DFT results

AM05 run on WO3 in P-421m, +1.5% biaxial strain in the (001) plane, other dimensions held finished: theoretical direct gap Eg,dir = 1.449 eV [experiment: unstrained WO3 (P21/c): smallest direct gap = 3.5 eV (direct optical gap, photoelectrochemical)]
GW (G₀W₀@PBE) run on wurtzite AlAs finished: theoretical direct gap Eg,dir = 2.595 eV [experiment: AlAs (zincblende, F-43m): smallest direct gap = 3.03 eV (300 K, excitonic gap, high impurity content, photoluminescence)]